{"formula": "MgFeCl6", "sg": "R-3", "xc": "BLYP", "max. atomic spin moment m_s [Bohr magnetons]": 3.262}
{"formula": "HfNiGa", "sg": "P-62m", "case": "+2% uniaxial strain along [0001]", "xc": "GGA-PBEsol", "remark": "doubtful: the k-mesh, or the interpolation on it, may be too coarse", "elastic strain energy [meV/atom]": 2.437, "σ_uniaxial (tensile > 0) [GPa]": 1.907}
{"formula": "La2CoPtC", "sg": "P4/mmm", "case": "on the lattice of La2CoAuC", "xc": "MACE-MPA-0 (machine-learned potential)", "isotropic shear modulus μ (Hill approximation) [GPa]": 25.22, "Hill-averaged Young's modulus [GPa]": 68.82, "elastic stiffness constant C11 [GPa]": 134.3, "elastic stiffness constant C12 [GPa]": 56.93, "elastic stiffness constant C13 [GPa]": 38.78, "elastic stiffness constant C33 [GPa]": 237.3}
{"formula": "YFeB", "sg": "P4/nmm", "xc": "DFT-LDA", "remark": "doubtful", "elastic stiffness constant C44 [GPa]": 42.92, "Poisson's ratio (Hill)": 0.218, "longitudinal sound speed in the polycrystalline material [km s⁻¹]": 4.816, "transverse wave speed c_T in a polycrystalline solid [km s⁻¹]": 2.891, "Debye characteristic temperature from elastic data [K]": 385.3}